Relaxed structures from a DFT study of RuCp2 adsorbed on amorphous InGaZnO4 with 6.9 OH per nm²

They can include metastable forms and reference structures, such as a clean host or a free molecule. Learned potentials proposed many of the starting structures, and made any amorphous part.

A slab (C10Ga12H24In12O55RuZn12), relaxed in r2SCAN+rVV10 with the first 49 atoms held:
126
Lattice="10.829 0 0 0.3179 10.7511 0 0 0 33" pbc="T T F"
H 6.159 1.301 5.038
H 9.985 6.903 5
O 6.706 1.677 5.732
H 1.831 8.44 5.737
O 10.09 6.826 5.95
H 6.772 5.285 6.134
O 8.868 9.608 6.05
O 2.513 8.651 6.381
H 3.297 10.146 6.561
Zn 3.717 7.121 6.902
Zn 6.086 3.032 7.03
O 6.423 4.947 6.963
O 2.601 5.678 7.016
In 7.698 0.346 7.124
Zn 0.766 6.134 7.088
Ga 9.493 8.29 7.071
O 3.888 10.652 7.162
O 5.386 7.717 7.442
O 4.489 2.702 8.114
O 0.259 7.92 8.051
O 1.716 3.176 8.243
Zn 1.709 9.127 8.236
Ga 4.83 9.322 8.173
O 7.258 2.042 8.269
In 2.622 1.39 8.402
H 9.552 5.044 8.396
O 10.501 5.272 8.447
O 8.415 7.617 8.45
O 6.345 10.305 8.376
In 3.377 4.463 8.578
In 6.727 6.307 8.645
O 9.246 10.389 8.787
O 0.994 0.127 8.881
O 3.435 8.629 9.243
In 5.629 1.426 9.6
O 8.09 4.944 9.619
O 4.987 5.459 9.582
Ga 10.218 0.599 9.681
O 9.913 2.411 9.734
Zn 8.079 2.971 9.749
In 10.23 7.105 9.838
In 7.68 9.351 9.783
In 0.573 3.853 9.89
O 3.678 0.929 10.12
O 2.184 5.177 10.183
Zn 4.381 7.154 10.381
O 6.287 7.765 10.385
O 6.467 2.804 10.964
Zn 2.419 8.977 10.968
O 0.568 8.502 10.882
O 6.589 0.079 10.968
O 1.533 2.358 11.121
O 10.401 5.537 11.214
Zn 5.673 4.577 11.289
Ga 8.678 4.981 11.433
O 8.774 8.321 11.424
O 9.961 0.344 11.521
Ga 2.889 1.194 11.861
O 3.295 7.32 11.902
Ga 7.131 7.549 12.095
Ga 10.278 9.337 12.076
O 8.907 3.299 12.188
O 7.181 5.716 12.213
In 2.297 5.437 12.277
O 3.033 10.112 12.329
In 10.749 2.174 12.451
In 6.521 1.254 12.593
O 4.246 4.602 12.645
O 4.442 1.653 12.872
Zn 4.092 8.613 13.148
O 5.99 8.503 13.167
O 1.627 1.347 13.464
O 0.975 4.069 13.537
Ga 4.712 3.251 13.76
O 1.315 6.594 13.831
O 10.805 9.637 13.821
O 6.584 2.939 14.011
Ga 8.387 3.351 13.987
O 7.39 0.037 14.077
Zn 1.886 10.301 14.175
H 1.855 7.276 14.285
O 8.374 7.9 14.342
O 9.71 2.101 14.434
O 9.108 4.921 14.541
Ga 7.023 9.156 14.557
Zn 9.197 0.305 14.731
Ga 0.195 5.352 14.748
O 2.906 8.698 14.734
In 1.523 2.584 15.098
Zn 10.271 8.418 15.205
O 3.606 3.217 15.264
Ga 8.462 6.4 15.445
H 3.371 8.74 15.577
H 6.005 1.64 15.811
O 10.278 6.686 15.921
O 1.417 0.688 16.025
H 4.047 3.075 16.127
O 6.133 8.892 16.114
O 0.843 4.239 16.215
O 9.901 10.021 16.342
H 0.642 0.449 16.551
O 7.092 6.167 16.557
H 6.628 7.017 16.639
H 6.013 9.688 16.642
H 3.63 0.648 16.753
C 5.789 1.315 16.818
H 0.223 4.204 16.949
H 4.871 5.119 16.954
H 9.208 9.934 17.004
C 4.548 0.785 17.311
H 7.76 1.628 17.836
C 6.736 1.289 17.89
C 4.733 4.685 17.932
H 2.578 4.093 17.962
Ru 5.066 2.575 18.448
C 3.528 4.137 18.472
C 4.737 0.434 18.684
H 6.761 4.939 18.802
C 5.747 4.596 18.93
C 6.085 0.746 19.042
H 3.992 0.002 19.333
C 3.8 3.708 19.807
H 6.532 0.6 20.013
C 5.172 3.994 20.089
H 3.094 3.254 20.485
H 5.682 3.786 21.017

A slab (C10Ga12H24In12O55RuZn12), relaxed in r2SCAN+rVV10 with the first 49 atoms held:
126
Lattice="10.829 0 0 0.3179 10.7511 0 0 0 33" pbc="T T F"
H 6.159 1.301 5.038
H 9.985 6.903 5
O 6.706 1.677 5.732
H 1.831 8.44 5.737
O 10.09 6.826 5.95
H 6.772 5.285 6.134
O 8.868 9.608 6.05
O 2.513 8.651 6.381
H 3.297 10.146 6.561
Zn 3.717 7.121 6.902
Zn 6.086 3.032 7.03
O 6.423 4.947 6.963
O 2.601 5.678 7.016
In 7.698 0.346 7.124
Zn 0.766 6.134 7.088
Ga 9.493 8.29 7.071
O 3.888 10.652 7.162
O 5.386 7.717 7.442
O 4.489 2.702 8.114
O 0.259 7.92 8.051
O 1.716 3.176 8.243
Zn 1.709 9.127 8.236
Ga 4.83 9.322 8.173
O 7.258 2.042 8.269
In 2.622 1.39 8.402
H 9.552 5.044 8.396
O 10.501 5.272 8.447
O 8.415 7.617 8.45
O 6.345 10.305 8.376
In 3.377 4.463 8.578
In 6.727 6.307 8.645
O 9.246 10.389 8.787
O 0.994 0.127 8.881
O 3.435 8.629 9.243
In 5.629 1.426 9.6
O 8.09 4.944 9.619
O 4.987 5.459 9.582
Ga 10.218 0.599 9.681
O 9.913 2.411 9.734
Zn 8.079 2.971 9.749
In 10.23 7.105 9.838
In 7.68 9.351 9.783
In 0.573 3.853 9.89
O 3.678 0.929 10.12
O 2.184 5.177 10.183
Zn 4.381 7.154 10.381
O 6.287 7.765 10.385
O 6.467 2.804 10.964
Zn 2.419 8.977 10.968
O 0.568 8.502 10.882
O 6.589 0.079 10.968
O 1.533 2.358 11.122
O 10.401 5.537 11.214
Zn 5.673 4.577 11.289
Ga 8.678 4.981 11.433
O 8.774 8.321 11.425
O 9.96 0.344 11.521
Ga 2.888 1.194 11.861
O 3.294 7.32 11.902
Ga 7.131 7.549 12.095
Ga 10.278 9.337 12.077
O 8.907 3.299 12.189
O 7.181 5.716 12.213
In 2.296 5.437 12.277
O 3.033 10.112 12.329
In 10.748 2.174 12.451
In 6.52 1.255 12.593
O 4.246 4.603 12.645
O 4.441 1.654 12.872
Zn 4.092 8.613 13.148
O 5.99 8.502 13.167
O 1.626 1.345 13.464
O 0.974 4.068 13.537
Ga 4.711 3.252 13.76
O 1.316 6.593 13.831
O 10.805 9.637 13.821
O 6.583 2.939 14.012
Ga 8.386 3.351 13.987
O 7.388 0.038 14.078
Zn 1.887 10.3 14.175
H 1.855 7.275 14.286
O 8.374 7.901 14.345
O 9.709 2.101 14.434
O 9.106 4.921 14.541
Ga 7.022 9.156 14.557
Zn 9.196 0.305 14.73
Ga 0.194 5.351 14.747
O 2.906 8.697 14.734
In 1.522 2.583 15.098
Zn 10.271 8.419 15.206
O 3.603 3.216 15.263
Ga 8.463 6.401 15.447
H 3.372 8.739 15.577
H 5.943 1.616 15.803
O 10.28 6.687 15.921
O 1.417 0.687 16.027
H 4.045 3.077 16.126
O 6.129 8.896 16.114
O 0.838 4.236 16.215
O 9.902 10.022 16.342
H 0.64 0.447 16.549
O 7.097 6.172 16.564
H 6.632 7.022 16.644
H 6.009 9.693 16.641
H 3.603 0.622 16.826
C 5.755 1.31 16.821
H 0.216 4.199 16.947
H 4.903 5.132 16.948
H 9.21 9.936 17.005
C 4.534 0.775 17.357
H 7.749 1.664 17.776
C 6.731 1.315 17.866
H 2.584 4.115 17.91
C 4.742 4.701 17.924
Ru 5.06 2.591 18.448
C 3.525 4.155 18.439
C 4.766 0.451 18.73
H 6.751 4.952 18.837
C 5.734 4.611 18.942
C 6.119 0.786 19.045
H 4.045 0.022 19.408
C 3.767 3.728 19.78
H 6.595 0.663 20.005
C 5.133 4.011 20.09
H 3.047 3.275 20.443
H 5.624 3.803 21.029
